When PF2O(a) → PF2(a) + O(a) on the Ir(111) facet is calculated with harmonic transition-state theory on RPBE//rev-vdW-DF2, the lg(k_fwd/s⁻¹) at 200 °C is -7.5, the lg(k_fwd/s⁻¹) at 300 °C is -3.9, the lg(k_fwd/s⁻¹) at 400 °C is -1.4 and the lg(k_rev/s⁻¹) at 300 °C, site-normalised, unit coverages is 0.8.
When the surface reaction SiF3CH3* → SiF2CH3* + F* on the Si-terminated PtSi(011) surface (axes b < a < c) is calculated with harmonic transition-state theory on RPBE//rev-vdW-DF2 (remark: the reactant is unbound in this method, so this means little), the lg(k_fwd/s⁻¹) at 200 °C is -0.4, the lg(k_fwd/s⁻¹) at 300 °C is 1.8 and the lg(k_fwd/s⁻¹) at 400 °C is 3.3.
When the reaction MoCp(CO)2(NO)* → MoCp(CO)2* + NO* on Mo(110) precovered with 11.4 H per nm² (1.75 nm² cell) is calculated with harmonic transition-state theory on rev-vdW-DF2 (remark: this method missed its lab check on clean surfaces' barriers; an adsorbed state may be short-lived; only an estimate, as no saddle converged; may be too fast, as any rise to the separated fragments isn't counted), the lg(k_fwd/s⁻¹) at 200 °C is 6.3, the lg(k_fwd/s⁻¹) at 300 °C is 7.5 and the lg(k_fwd/s⁻¹) at 400 °C is 8.3.
We ran harmonic transition-state theory on RPBE//rev-vdW-DF2 on the elementary step CH3C(CH)(O)C(CH)CH2* + * → CH3C(O)C(CH)CH2* + CH* on Ru(10-11) and found that its lg(k_fwd/s⁻¹) at 200 °C is 7.9, its lg(k_fwd/s⁻¹) at 300 °C is 8.9, its lg(k_fwd/s⁻¹) at 400 °C is 9.6 and its lg(k_rev/s⁻¹) at 300 °C, site-normalised, unit coverages is -4.6.